First-principles data

formula, space group, theory, result
bcc Th, -, DFT (r2SCAN), bare Drude plasma energy 6.56 eV; lowest plasmon frequency 11.67 eV; plasmonic figure of merit −ε′/ε″ at 633 nm 0.78; αs (opaque sample) 20 %; T_lum (film thickness 10 nm) 12 %; average imaginary part of the interband relative permittivity (800–2500 nm) 85
tetragonal TiNi15Zn4, P4/mmm, DFT (r2SCAN), magnetic moment 0.3 Bohr magnetons per atom
monoclinic ScMo2O6, P2_1, r2SCAN+U, energy separation to the next valence band of the same spin 0.10 eV
orthorhombic Pd2SnGe, Pmn2_1, DFT (r2SCAN), elastic tensor component C44 75.7 GPa; elastic tensor component C55 60.0 GPa; elastic tensor component C66 74.5 GPa
C16H14F6N4O6S2Te2, P-1, r2SCAN+rVV10 shifted to the HSE06 gap, principal refractive index at 589 nm (56° from a) 1.68; RI at 589 nm (37° from the c axis) 2.32; 589 nm refractive index along an indicatrix axis inclined at 21° to b 3.77
RbAgCu2Cl4, I222, r2SCAN+rVV10, Rb 4p electron count per atom (filled states) 6.0; occupied Rb 4p band center relative to the valence band maximum -10.52 eV; Ag 4d electron count per atom (filled states) 9.9; occupied Ag 4d band center relative to the valence band maximum -2.86 eV; Cu 3d electron count per atom (filled states) 9.8; occupied Cu 3d band center relative to the valence band maximum -1.32 eV
hexagonal Ba2EuI6, P-62m, r2SCAN+rVV10, me* (DOS) 0.32 mₑ; NC (300 K) 4.6e+18 cm^-3; ΔE to next CB (same spin) 1.00 eV; E_CBM(opposite spin) − E_CBM 0.07 eV; mdh* 38 mₑ; NV (300 K) 6e+21 cm^-3
monoclinic SrSn5Te6, C2/m, r2SCAN+rVV10, ratio of bulk modulus to shear modulus 1.70; longitudinal sound velocity vL 3.60 km s⁻¹; transverse sound velocity 2.07 km s⁻¹; vm 2.30 km s⁻¹; Debye characteristic temperature 214 K; minimum lattice thermal conductivity 0.42 W m⁻¹ K⁻¹